Simulation summary

Interstitial Hf in HfZrO4 [P-1] was studied in r²SCAN with HSE06 band edges (remark: further charges may be stable), where its number of unpaired electrons in the +4 charge state equals 0.00, its number of unpaired electrons in the +3 charge state equals 1, its number of unpaired electrons in the +2 charge state equals 0.00, its number of unpaired electrons in the +1 charge state equals 1 and its number of unpaired electrons in the 0 charge state equals 0.00.